## SbPS$_4$ (antimony thiophosphate) (space group P-1)
r²SCAN+D4 results
ρ: 3.18 g/cm^3
decomposition energy (negative if stable): 37 meV/atom

## Ag$_3$PbSI$_3$ (space group R3m)
r2SCAN meta-GGA results
calculated energy gap: 1.4 eV

## ScRh$_2$Tl (space group Fm-3m)
r2SCAN meta-GGA results
line resistivity at 8 nm linewidth and 300 K (square cross-section, r2SCAN): 57.7 μΩ·cm

## stibioclaudetite (SbAsO3) (space group P21/c)
r²SCAN+D4 results
depth of the highest opposite-spin valence state below the valence band maximum: 0.00 eV

## ScTiB4 (space group P6/mmm)
r2SCAN meta-GGA results
r2SCAN electron-phonon resistivity at 300 K in the lowest-resistivity direction: 6.75 μΩ·cm

## BiB$_3$S$_6$ (space group P2$_1$/c)
r²SCAN, of the electrons alone, at long wavelengths results
refractive index anisotropy (Δn): 0.498
optical index n: 2.324

## Rb$_2$SeI$_2$Cl$_4$ (space group I4/m)
a fit to the RPA's screening (on r²SCAN's bands) results
range-separation parameter of the model dielectric function: 1.16 Å⁻¹

## Ca$_3$InAs$_3$ (space group Cm)
BEEF-vdW results
net magnetic moment μ: 0.0 Bohr magnetons per atom